{"compound": "Cu2HgSiSe4", "space_group": "Pmn21", "method": "r2SCAN", "band gap at 300 K in r2SCAN [eV]": 0.25}
{"compound": "NiSnF₆", "space_group": "R3̄, no. 148", "method": "HSE06", "electronic permittivity": 2.23, "refractive index": 1.49, "birefringence": 0.012, "reflectance below the gap": 0.039, "electronic polarisability [Å³ per formula unit]": 7.18}